Computed values

Formula & Symmetry & System & Method & Remark & Highest-frequency Γ mode without LO–TO splitting [cm⁻¹] \\
\hline
InGaPSb & Pmm2, No. 25 & +3% axial strain in the [100] direction & PBEsol & without LO-TO splitting & 303 \\
YTiO & P4/nmm, No. 129 & - & HSE06 & without LO-TO splitting & 352 \\
Ta2Nb2AsBi3 & Pmm2 & - & PBEsol & without LO-TO splitting & 230 \\
Cs$_{2}$O$_{8}$IBr & I$\bar{4}$m2, No. 119 & under biaxial strain of +1% in the (001) plane & PBEsol & without LO-TO splitting & 867 \\
GaAl$_{2}$N$_{3}$ & P6$_{3}$mc, No. 186 & under biaxial strain of +0.5% in the (0001) plane & r2SCAN & without LO-TO splitting & 863 \\
InGaBAs$_{3}$ & Imm2, No. 44 & - & PET-MAD-S 1.6 (machine-learned potential) & without LO-TO splitting & 571 \\
Ca$_{2}$FeAgO$_{6}$ & R$\bar{3}$, No. 148 & in the unit cell of Sr$_{2}$FeAgO$_{6}$ & PBEsol & without LO-TO splitting & 557 \\
Ta7Pt & I4/mmm & -1% uniaxial strain along [100] & EAM (force field) & without LO-TO splitting & 160 \\
HgGa$_{4}$P$_{4}$S & R3m, No. 160 & - & PET-MAD-S 1.6 (machine-learned potential) & without LO-TO splitting & 385 \\
AlInSi2S6 & Cm & +1.2% uniaxial strain along [100] & HSE06+D3(BJ) & without LO-TO splitting & 600 \\
In$_{2}$Al$_{3}$As$_{5}$ & I$\bar{4}$m2, No. 119 & at a pressure of 4 GPa & HSE06 & without LO-TO splitting & 397 \\
beta-Ti3Au & Pm-3n & - & N12 & without LO-TO splitting & 290 \\
LiBSe$_{2}$ & I$\bar{4}$2d, No. 122 & at a pressure of 1.5 GPa & r²SCAN+D3(BJ) & without LO-TO splitting & 627 \\
CaZn$_{2}$S$_{2}$Te & P3m1, No. 156 & - & PET-MAD-S 1.6+D3(BJ) (machine-learned potential) & without LO-TO splitting & 327 \\
Pb$_{2}$SnSSe$_{2}$ & P$\bar{3}$m1, No. 164 & under biaxial strain of +1% in the (10$\bar{1}$0) plane & PET-MAD-S 1.6 (machine-learned potential) & without LO-TO splitting & 190 \\
TaBiO$_{5}$ & C2/c, No. 15 & in the unit cell of VBiO$_{5}$ & PBEsol & without LO-TO splitting & 917 \\
BaSc2Zn2 & Cmmm & - & PET-OMat-S (machine-learned potential) & without LO-TO splitting & 210 \\
EuIn$_{2}$O$_{4}$I & P4/mmm, No. 123 & - & MACE-MPA-0 (machine-learned potential) & without LO-TO splitting & 525 \\
C$_{3}$GeSi$_{6}$ & R3m, No. 160 & - & PET-OMat-S (machine-learned potential) & without LO-TO splitting & 773 \\
ScCuO2 & P-421m & - & r2SCAN & without LO-TO splitting & 532 \\
ScIn$_{2}$AlN$_{4}$ & Amm2, No. 38 & - & PET-MAD-S 1.6 (machine-learned potential) & without LO-TO splitting & 661 \\
VNi & Cmmm, No. 65 & in the unit cell of VRh & HSE06 & without LO-TO splitting & 239 \\
ScB$_{4}$N$_{5}$ & I$\bar{4}$m2, No. 119 & in the unit cell of AlB$_{4}$N$_{5}$ & SevenNet-l3i5 (machine-learned potential) & without LO-TO splitting & 1140 \\
ZnHgSeTe & P3m1, No. 156 & under biaxial strain of -1.5% in the (001) plane & r2SCAN & without LO-TO splitting & 216 \\
Nb$_{2}$GaC MAX phase & P6$_{3}$/mmc, No. 194 & +2.4% biaxial (10$\bar{1}$0) strain at constant perpendicular cell length & PBEsol & without LO-TO splitting & 643 \\
InAl$_{2}$P$_{2}$Sb & P3m1, No. 156 & - & PET-MAD-S 1.6 (machine-learned potential) & without LO-TO splitting & 414 \\
In$_{2}$BiSbS$_{2}$ & Cm, No. 8 & -3% axial strain in the [010] direction & HSE06+D3(BJ) & without LO-TO splitting & 288 \\
Zn$_{6}$S$_{2}$Se$_{3}$Te & P3m1, No. 156 & - & r2SCAN & without LO-TO splitting & 331 \\
Cu$_{3}$Ga & I4/mmm, No. 139 & - & MACE-MPA-0 (machine-learned potential) & without LO-TO splitting & 212 \\
VSi2 & Fddd & -1% biaxial strain in the (100) plane & PBEsol & without LO-TO splitting & 494 \\
RbHgBiBr$_{3}$Cl$_{3}$ & P1, No. 1 & - & PBEsol & without LO-TO splitting & 232 \\
MgScTa & I4mm, No. 107 & - & PBEsol & without LO-TO splitting & 246 \\